With ωB97M-V//r2SCAN+rVV10, we obtain for 3-hexyne adsorbed on dried amorphous SiO2, with strained, exposed Si and 1.4 free OH per nm² (coverage 0.69 per nm², intact) (remark: the same calculation in r2SCAN+rVV10 missed its lab check; one small patch, and a learned potential made the glass; the surface is metastable, as it has a lower form; at best metastable, as a reacted form is lower in r2SCAN+rVV10) an adsorption energy (negative if bound) of -0.89 eV.
With RPA@PBEsol//r2SCAN+rVV10, we obtain for SiCl4 on an unpassivated Si(100) wafer surface, p(2×2) with buckled dimers (coverage 0.85 per nm², intact) (remark: not checked against measurements; at best metastable, as a reacted form is lower in r2SCAN+rVV10) an adsorption energy (negative if bound) of -0.33 eV.
Calculations on HfCp2Cl2 adsorbed on hydroxylated monoclinic HfO2(-111), with 2.3 terminal OH and 2.3 bridging OH per nm² (coverage 0.76 per nm², intact) with RPBE-D3//r2SCAN+rVV10 (remark: not checked against measurements) yield an adsorption energy (negative if bound) of -1.30 eV.